{"compound": "uncovered Mo(110) compared with a NH2/NH3 (3:1)-terminated AlN(0001) surface, one group per top Al atom", "system": "initial uptake of MoO2Cl2 after the inhibitor acetylacetone (enol) (100 Pa; a full layer wherever it stays), precursor at 10 Pa", "method": "transition-state theory on optB88-vdW//r2SCAN+rVV10 (no better than guessing on published processes)", "remark": "r2SCAN+rVV10 missed its lab check on sticking probabilities; first steps on ideal surfaces, not a film's selectivity; the limits are for a further step that takes 1 s or no time; this approach missed its lab check on selectivity; uptake on AlN is rough; uptake on Mo(110) is rough", "lower limit of log10 of the uptake rate on Mo(110) over that on AlN (250 °C)": -2.8, "lower limit of log10 of the uptake rate on Mo(110) over that on AlN (400 °C)": -2.9, "lower limit of log10 of the uptake rate on Mo(110) over that on AlN (550 °C)": -4.6, "upper limit of log10 of the uptake rate on Mo(110) over that on AlN (250 °C)": 0.1, "upper limit of log10 of the uptake rate on Mo(110) over that on AlN (400 °C)": -0.6, "upper limit of log10 of the uptake rate on Mo(110) over that on AlN (550 °C)": 0.5}